According to BEEF-vdW, a (1 0 0)-oriented surface of KHSe₃ (P-1) (6.3 Å film) has an electron affinity of 3.68 eV. According to r2SCAN+D3(BJ), a Sb_Se center (site 3 of 3) in a sheet of In₄Se₃S (1 in 12) (remark: doubtful) has an electron affinity of 5.55 eV. At the N12-SX level, a (0 1 0)-oriented surface of Sc₄S₅Se (C2/m) (7.4 Å film) shows an electron affinity of 4.12 eV. At the DFT-r2SCAN level, the (100) surface of Fr2HgF2Cl2 (I4/mmm) (5.0 Å film) shows an electron affinity of 2.48 eV. At the r2SCAN+rVV10 level, a (1 0 0)-oriented surface of RbSb (P2₁2₁2₁) (10.8 Å film) shows an electron affinity of 2.99 eV. At the WC level, a Zn_As center (site 2 of 2) in a sheet of As₂S₂Se (1 in 8) (remark: doubtful) shows an electron affinity of 5.36 eV. According to vdW-DF2, a (11-20)-oriented surface of SrCrF₆ (R-3m) (3.6 Å film) has an electron affinity of 6.93 eV. At the DFT (LDA) level, a sheet of SiTe (Cmc2₁) (2 layers) shows an electron affinity of 4.20 eV.